First-principles data

compound; case; method; remark; ¹⁷O quadrupole coupling constant (C_Q) [MHz]
amorphous InGaZnO4 generated with a cooling rate of 270 K/ps; "O atom (bonded to 1 In and 2 Ga; 3.28 Å from the defect) at interstitial H (charge +1; as a hydroxyl; nearest metals Zn at 2.3 Å, Zn at 2.4 Å, Ga at 2.5 Å, Ga at 2.8 Å and In at 3.2 Å)"; HSE06 on r2SCAN geometries; "such values missed their lab check; a learned potential made the glass"; 5.74